First-principles data

MnCr(PO4)2 (space group P21/m, #11) by r2SCAN+U and HSE06 => total (electronic + ionic) dielectric constant 8
BaCuFeF7 (space group Cc) by r2SCAN+U and HSE06 => total (electronic + ionic) dielectric constant 11